First-principles data

hexagonal BiVC₂ (space group P6₃mc), nanosheet, 2-layer slab by LDA (remark: doubtful) → conduction band minimum below the vacuum level 6.10 eV
wurtzite InP (space group P6₃mc), (10-10) facet, 7.3 Å thick film by HSE03 → conduction band minimum below the vacuum level 3.80 eV [measured: InP (zinc blende, F-43m): electron affinity 4.38 eV (300 K)]
chalcopyrite CuGaSe₂ (space group I-42d), (110) facet, 10.0 Å thick film by HSEsol → conduction band minimum below the vacuum level 4.11 eV [measured: CuGaSe2 (I-42d): electron affinity 4 eV]
monoclinic CsAg₃S₂ (space group C2/m), (100) facet, 14.6 Å thick film by r²SCAN → conduction band minimum below the vacuum level 3.31 eV
trigonal In₂BPSb₂ (space group P3m1), (11-20) facet, 8.4 Å thick film by PBE+D3(BJ) → conduction band minimum below the vacuum level 4.18 eV
1T-SnSe₂ (space group P-3m1), nanosheet, 4-layer slab by LDA → conduction band minimum below the vacuum level 5.54 eV [measured: SnSe2 (P-3m1): electron affinity 5.18 eV (n-type)]
anatase-type ZrO₂, (110) facet, 5.7 Å thick film by PBEsol → conduction band minimum below the vacuum level 2.78 eV [measured: ZrO2 (phase not stated): electron affinity 2.07 eV]
trigonal Ga₂TeSe (space group P3m1), nanosheet, layer count 1 by PBEsol+D3(BJ) (remark: doubtful) → conduction band minimum below the vacuum level 3.70 eV
trigonal Zn₂SSe (space group P3m1), (11-20) facet, 7.7 Å thick film by HSE06@PBE → conduction band minimum below the vacuum level 3.08 eV
3R-MoSSe, nanosheet, 2-layer slab by PW91 (remark: doubtful) → conduction band minimum below the vacuum level 4.90 eV
rhombohedral CdZn₄S₅ (space group R3m), (11-20) facet, 5.8 Å thick film by r²SCAN → conduction band minimum below the vacuum level 3.48 eV
WS₂, nanosheet by r²SCAN → conduction band minimum below the vacuum level 3.98 eV
monoclinic Al₂Ga₂P₂AsSb (space group Cm), (010) facet, 6.0 Å thick film by HSE06@PBE (remark: doubtful: the step to a band edge, which was taken from another method's bands, may not hold here) → conduction band minimum below the vacuum level 4.80 eV
rhombohedral BiSbSe₃ (space group R3m), nanosheet, 3-layer slab by LDA (remark: doubtful) → conduction band minimum below the vacuum level 5.36 eV
Na4SnS4 (space group P-421c), (001) surface, 13.9 Å film by PBE → conduction band minimum below the vacuum level 3.46 eV
Sb2Te3, sheet by PBE → conduction band minimum below the vacuum level 4.36 eV